Computed values

MgSc2Fe (#123) by HSE12s -> Poisson's ratio (Voigt–Reuss–Hill average) 0.164, aggregate compressional wave velocity VP 6.557 km s⁻¹, isotropic aggregate VS 4.158 km s⁻¹, elastic Debye temperature θD 506.7 K
TiCu4Al3 (P4/mmm) by mBEEF -> DOS near EF (about ±0.2 eV) 0.486 states/eV per atom
Pb3Hg2S5 (#160) by r2SCAN+rVV10 -> cell volume per atom 27 Å3/atom
NiSnBi (R-3m) by rVV10 -> cell volume per atom 24 Å3/atom
Fe2Pt3Pd7 (C2/m), +3.6% shear strain between [010] and [100] by EAM (force field) -> strain energy 4.299 meV per atom, shear stress 2.698 GPa
ZrPt2Se3Te3 (P3m1) by r2SCAN+rVV10 -> cell volume per atom 25 Å3/atom
C2Cl4N3As (Cmcm), on the lattice of C2Cl4N3P by HSE06+D3(BJ) -> calculated Eg^dir 4.198 eV
Ag5Pt2 (#139) by PBEsol -> elastic stiffness constant C33 184.8 GPa, elastic stiffness constant C44 61.91 GPa, Poisson's ratio (Voigt–Reuss–Hill average) 0.361, aggregate compressional wave velocity VP 3.975 km s⁻¹, isotropic aggregate VS 1.856 km s⁻¹, elastic Debye temperature θD 246.5 K